Simulation summary

[PET-OMat-S (machine-learned potential)] Ti₄TaAl₅ intermetallic [#10]: E_f = -0.38 eV atom⁻¹
[OFR2] K₂CuO₂ (potassium copper oxide) [#139] (remark: doubtful: it includes the strain energy of another functional's geometry): E_f = -1.08 eV atom⁻¹
[SevenNet-0+D3(BJ) (machine-learned potential)] BaBi2O4 [R-3m]: E_f = -1.74 eV atom⁻¹
[DFT-PBEsol] TiNbCN [#109]: E_f = -1.22 eV atom⁻¹
[DFT (LDA)] MgTaPt₂ intermetallic [#123] (remark: doubtful: it includes the strain energy of another functional's geometry): E_f = -0.77 eV atom⁻¹
[DFT-r2SCAN] CoAg₂Cu intermetallic [#25] (remark: doubtful: the run may have ended in a false, metastable or unconverged electronic or spin state): E_f = 0.32 eV atom⁻¹
[DFT-r2SCAN] Pt₃Pd intermetallic [#194]: E_f = 0.03 eV atom⁻¹
[DFT-HSE06] BaCuPS₄ [#82]: E_f = -0.95 eV atom⁻¹
[DFT-PBEsol] SrAu₃Ga intermetallic [#129]: E_f = -0.54 eV atom⁻¹
[mBEEF] LaInAl intermetallic [#62] (remark: doubtful: it includes the strain energy of another functional's geometry): E_f = -0.55 eV atom⁻¹
[r2SCAN+rVV10] Ti3WCo2 [P4/mmm]: E_f = -0.18 eV atom⁻¹
[TM] Y₆LaSbO₁₂ [#148] (remark: doubtful: it includes the strain energy of another functional's geometry): E_f = -3.27 eV atom⁻¹